According to PBE+D3(BJ), W3MoS2Se6 (Pm) (+1.5% uniaxial strain along [010]) has an E_strained − E_unstrained of 2.480 meV atom⁻¹ and a longitudinal stress in uniaxial tension (+) or compression (−) of 2.791 GPa.
According to MACE-MPA-0 (machine-learned potential), IrCo2 (C2/c) (-1.5% biaxial strain in the (001) plane) has an E_strained − E_unstrained of 8.959 meV atom⁻¹ and an average of the two in-plane principal stresses (tension taken as positive) of -8.179 GPa.
At the DFT-PBEsol level, monoclinic PdPt4 (#12) (biaxial ε∥ = +1%, (001) plane) shows a calculated E_gap of 0.00 eV.
According to PET-MAD-S 1.6 (machine-learned potential), rock-salt TiN (biaxial ε∥ = +2%, (001) plane) (remark: without LO-TO splitting) has an ω_max(Γ) of 551 1/cm.
At the MACE-MPA-0 (machine-learned potential) level, La2TiAlS6 (P4/mmm) (remark: without LO-TO splitting) shows an ω_max(Γ) of 398 1/cm.
According to DFT-PBE, cubic PtNi (#221) has a density of electronic states g(E) within roughly 0.2 eV on either side of the Fermi level of 1.771 states/eV per atom, an average Fermi velocity of 3.057 10⁵ m/s and a ΔE relative to the CuPt-type structure of 46.80 meV atom⁻¹.
At the EAM (force field) level, CuZr (Cm) (remark: doubtful: it relaxed to a cell whose proportions differ from the given one's by over 8%) shows a V/N of 18.2 Å³ per atom.
According to HSE06@PBE, rhombohedral AlGa2LuO6 (#146) has a calculated E_gap of 5.11 eV.
According to DFT-PBE, tetragonal NaLiO2 (#123) has a V/N of 11.6 Å³ per atom.
At the rSCAN level, tetragonal C3Si (#115) (biaxial ε∥ = -2%, (001) plane) shows a calculated E_gap of 1.33 eV.
At the MACE-MPA-0 (machine-learned potential) level, half-Heusler SnPdZr (under biaxial strain of +1.5% in the (111) plane, other dimensions fixed) (remark: without LO-TO splitting) shows an ω_max(Γ) of 167 1/cm.
At the DFT-PBE level, monoclinic LaYSi2O7 (#5) (remark: without LO-TO splitting) shows an ω_max(Γ) of 945 1/cm.